Computed values

Ca8SnGeP2 (space group I4/mmm) | r2SCAN | lowest optical phonon frequency at Γ (imaginary shown as negative) 77.97 1/cm
Ba₂FO₃Sc (space group P4/nmm, #129) | PET-OMat-S (machine-learned potential) | lowest optical phonon frequency at Γ (imaginary shown as negative) 42.17 1/cm
C₃Nb₃TaW₂ (space group P3m1, #156) | PET-MAD-S 1.6 (machine-learned potential) | lowest optical phonon frequency at Γ (imaginary shown as negative) 40.82 1/cm
Br₂CaSr (space group R3̄m, #166), uniaxial strain ε = -1.5% along [11̄00] | HSE06 | lowest optical phonon frequency at Γ (imaginary shown as negative) 24.87 1/cm